SrPbTi2O6 (Fm-3m) by DFT-PBEsol (remark: doubtful: the cell and its end members may not have kept one structure) → alloy formation enthalpy from the Pm-3m parent compounds SrTiO₃ and PbTiO₃ -0.822 meV atom⁻¹